PET-OMat-S (machine-learned potential) gives ReWCr10 (space group P-1) a formation energy of 0.03 eV per atom. r²SCAN predicts that tetragonal Fe4Ge (space group I4/m, tetragonal) (remark: doubtful: it includes the strain energy of another functional's geometry) has a formation energy of -0.01 eV per atom. r²SCAN predicts that Li3TiCo8Si4 (space group Pm-3m) (remark: doubtful: it includes the strain energy of another functional's geometry) has a formation energy of -0.44 eV per atom. HSE predicts that tetragonal AuCu (space group I41/amd, tetragonal) (remark: doubtful: it includes the strain energy of another functional's geometry) has a formation energy of -0.07 eV per atom. Measurements on AuCu (phase not stated) find a formation enthalpy of -4.46 kcal/mol (298.15 K). LDA gives trigonal Nb4TeS7 (space group P3m1, trigonal) (remark: doubtful: it includes the strain energy of another functional's geometry) a formation energy of -1.16 eV per atom. PET-MAD-S 1.6 (machine-learned potential) gives Ge4Si (space group C2/m) a formation energy of 0.00 eV per atom. BEEF-vdW gives orthorhombic Hf3Ti5Zn2 (space group Amm2, orthorhombic) (remark: doubtful: it includes the strain energy of another functional's geometry) a formation energy of -0.03 eV per atom. PET-OMat-S (machine-learned potential) predicts that tetragonal SrRhCoSi2 (space group I-4m2, tetragonal) has a formation energy of -0.70 eV per atom. HSE06+D3(BJ) gives trigonal GeSeTe (space group P3m1, trigonal) (remark: doubtful: it includes the strain energy of another functional's geometry) a formation energy of -0.01 eV per atom. LDA gives tetragonal BaFe2Si2 (space group I4/mmm, tetragonal) (remark: doubtful: it includes the strain energy of another functional's geometry) a formation energy of -0.40 eV per atom. rev-vdW-DF2 predicts that orthorhombic Ca2Ni2Zn (space group Immm, orthorhombic) (remark: doubtful: it includes the strain energy of another functional's geometry) has a formation energy of -0.29 eV per atom. r²SCAN predicts that orthorhombic Mo3GeSi5 (space group Imm2, orthorhombic) has a formation energy of -0.40 eV per atom. r²SCAN gives cubic MgGa5O8 (space group F-43m, cubic) a formation energy of -2.11 eV per atom. r2SCAN+D3(BJ) gives a two-dimensional (2D) nanosheet of tetragonal Ni5AlSe2 (space group I4/mmm, tetragonal) (1 layer thick) a formation energy of -0.37 eV per atom. PET-OMAD-S (machine-learned potential) gives monoclinic Sn2GeSe6 (space group C2/m, monoclinic) (remark: doubtful: it includes the strain energy of another functional's geometry) a formation energy of -0.27 eV per atom. GGA-PBEsol predicts that cubic Sr3Ru4Sn4 (space group I-43m, cubic) has a formation energy of -0.33 eV per atom.